Calculated properties

Within PBE, CdHgTe₂ (P4̄m2) is found to have a cell parameter a of 4.688 Å, a lattice parameter c of 6.608 Å, a crystal density of 6.496 g/cm3 and a mean nearest-neighbor separation of 2.863 Å.
AlGa₂N₃ (Cmc2₁) was studied in PBEsol, where its longest N bond length in the first coordination shell equals 1.955 Å.
Ag3AsO3 (R3c) (+2% biaxial strain in the (0001) plane) was studied in AM05, where its effective mass of electrons equals 1.46 mₑ.
face-centered cubic Mg was studied in PBEsol (remark: doubtful), where its average Fermi velocity equals 10.86 10⁵ m/s.
Within PBEsol, GeSi2N4 (P21/m) (+3% biaxial strain in the (001) plane) is found to have an orientationally averaged effective hole mass (harmonic average) of 1.074 mₑ and a mean biaxial stress (tension positive) of 11.51 GPa.
RuAsP (Pmn2₁) was studied in PBE (remark: doubtful: it includes the strain energy of another functional's geometry), where its E_form equals -0.48 eV/atom.
Ba4Sn3PbO12 (Im-3m) was studied in SevenNet-0 (machine-learned potential), where its lowest Γ-point phonon frequency excluding acoustic modes (imaginary reported as negative) equals 19.14 cm⁻¹.
Within PBE, LiZnC₁₂ (P6/mmm) (biaxially strained by +1.6% in the (112̄0) plane, cell otherwise fixed) is found to have an average DOS within approximately ±0.4 eV of the Fermi level of 0.134 states/eV per atom, an E_strained − E_unstrained of 6.213 meV/atom and a mean biaxial stress (tension positive) of 4.473 GPa.
Within r2SCAN, HfMoN₂ (P3̄m1) ((101̄0) plane strained biaxially by -1.6%) is found to have an E_strained − E_unstrained of 11.77 meV/atom and a mean biaxial stress (tension positive) of -10.97 GPa.
Mg₂SSe (P3m1) was studied in PET-MAD-S 1.6 (machine-learned potential), where its shear modulus (VRH average) equals 18.58 GPa, its Young's modulus (Voigt–Reuss–Hill average) equals 49.79 GPa, its stiffness matrix element C11 equals 79.36 GPa, its stiffness matrix element C12 equals 42.42 GPa, its stiffness matrix element C13 equals 34.15 GPa and its stiffness matrix element C33 equals 86.42 GPa.
Within rev-vdW-DF2, TiMoTe₄ (P6̄m2) (-1% uniaxial strain parallel to [11̄00]) is found to have an average lateral strain of 0.336 %.
Measurements on unstrained LiNbO3 (R3c) find a band gap of 3.9 eV. ilmenite-type LiNbO₃ (R3̄) ((101̄0) plane strained biaxially by +1.2%) was studied in PBEsol, where its calculated band gap Eg equals 3.89 eV.